Simulation summary

Crystal & Case & Method & Remark & Bond dissociation energy (BDE) at 0 K [eV] \\
\hline
gas-phase dissociation ScCl2(OSiMe3) → ScCl2 + OSiMe3 & - & r²SCAN-D4//ωB97X-D3(BJ) & not checked against measurements & 5.75 \\
the gas-phase dissociation TiF4(CO) → TiF4 + CO & - & CCSD(T)//ωB97X-D3(BJ) & not checked against measurements & 0.15 \\
gas-phase dissociation CoH(iPr-amd) → CoH + iPr-amd & iPr-amd: N,N'-diisopropylacetamidinato & B2GP-PLYP-D3(BJ)//ωB97X-D3(BJ) & not checked against measurements; the double hybrid and the other functionals disagree; spin-contaminated; an electronic state is unsure & 4.24 \\
gas-phase dissociation ScCl2(NHtBu) → ScCl2 + NHtBu & - & ωB97M-V//ωB97X-D3(BJ) & not checked against measurements; unsure, as CCSD(T) disagrees & 4.13 \\
gas-phase dissociation MoO₂Cl₂(thf) → MoO₂Cl₂ + THF & thf: tetrahydrofuran & B2GP-PLYP-D3(BJ)//ωB97X-D3(BJ) & not checked against measurements & 0.65 \\
gas-phase dissociation Hf(OMe)4(NMe3) → Hf(OMe)3(NMe3) + OCH3 & - & r²SCAN-D4//ωB97X-D3(BJ) & not checked against measurements & 4.92 \\
gas-phase dissociation Pt(MeCp)HMe2 → PtHMe2 + MeCp & - & r²SCAN-D4//ωB97X-D3(BJ) & not checked against measurements & 3.14 \\
gas-phase dissociation VCp(OH) → V(OH) + Cp & - & B2GP-PLYP-D3(BJ)//ωB97X-D3(BJ) & not checked against measurements & 4.69 \\
the gas-phase dissociation InCl(NEt2) → In(NEt2) + Cl & - & CCSD(T)//ωB97X-D3(BJ) & not checked against measurements & 2.31 \\
the gas-phase dissociation CuF(hfac) → Cu(hfac) + F & hfac: hexafluoroacetylacetonato & ωB97M-V//ωB97X-D3(BJ) & not checked against measurements & 3.64 \\
gas-phase dissociation SbCl2(NHtBu) → SbCl2 + NHtBu & - & r²SCAN-D4//ωB97X-D3(BJ) & not checked against measurements & 2.51 \\
gas-phase dissociation Se(NH2)(NEt2) → Se(NEt2) + NH2 & - & r²SCAN-D4//ωB97X-D3(BJ) & not checked against measurements & 1.97 \\
gas-phase dissociation YH(NEtMe)2 → YH(NEtMe) + NEtMe & - & B2GP-PLYP-D3(BJ)//ωB97X-D3(BJ) & not checked against measurements & 3.72 \\
the gas-phase dissociation ScCl3(PMe3) → ScCl2(PMe3) + Cl & - & r²SCAN-D4//ωB97X-D3(BJ) & not checked against measurements & 5.49 \\
gas-phase dissociation TeMe(NiPr2) → TeMe + NiPr2 & - & B2GP-PLYP-D3(BJ)//ωB97X-D3(BJ) & not checked against measurements & 1.72 \\
gas-phase dissociation Mn(EtCp)(OH) → Mn(EtCp) + OH & - & B2GP-PLYP-D3(BJ)//ωB97X-D3(BJ) & not checked against measurements & 4.17 \\
the gas-phase dissociation Y(SMe)3 → Y(SMe)2 + SMe & - & CCSD(T)//ωB97X-D3(BJ) & not checked against measurements & 3.88 \\
the gas-phase dissociation RuCp2 → RuCp + Cp & - & CCSD(T)//ωB97X-D3(BJ) & not checked against measurements & 6.27 \\
Pt(CO)₃·py(g) → Pt(CO)₃(g) + py(g) & py: pyridine & PBE0-D3(BJ)//ωB97X-D3(BJ) & not checked against measurements & 0.35 \\
gas-phase dissociation MnCp(CO)(NH3) → Mn(CO)(NH3) + Cp & - & ωB97M-V//ωB97X-D3(BJ) & not checked against measurements; a ground state's spin is unsure; spin-contaminated & 3.23 \\
gas-phase dissociation BMe3(SMe2) → BMe2(SMe2) + CH3 & - & PBE0-D3(BJ)//ωB97X-D3(BJ) & not checked against measurements & 3.59 \\
the gas-phase dissociation Al(CH2tBu)Cl2 → AlCl2 + CH2tBu & - & CCSD(T)//ωB97X-D3(BJ) & not checked against measurements & 3.46 \\
gas-phase dissociation TeMe(OtBu) → TeMe + OtBu & - & B2GP-PLYP-D3(BJ)//ωB97X-D3(BJ) & not checked against measurements & 2.24 \\
vapor-phase elimination of atomic Cl from SeCl(NiPr₂) to give Se(NiPr₂) & - & PBE0-D3(BJ)//ωB97X-D3(BJ) & not checked against measurements & 2.54 \\